Computed values

linear response in PBEsol gives TcIrB4 (Pmm2) an electron-phonon coupling λ of 0.68.